An O atom (neighbours Zn at 2.00 Å (which has 4 O), Zn at 2.05 Å (4 O), In at 2.11 Å (6 O), In at 2.15 Å (5 O)) in amorphous InGaZnO4 of low density (4.75 g/cm³) (defect-free, quenched sample 6, 1 eV broadening, energy scale calibrated to ZnO's measured peak) was studied in r2SCAN with half a core hole (remark: not checked against measurements; a learned potential made the glass), where its peak cross-section of the O K-edge absorption (1st of 3 peaks) equals 1.13 Mb, its peak cross-section of the O K-edge absorption (2nd of 3 peaks) equals 0.91 Mb and its peak cross-section of the O K-edge absorption (3rd of 3 peaks) equals 0.87 Mb.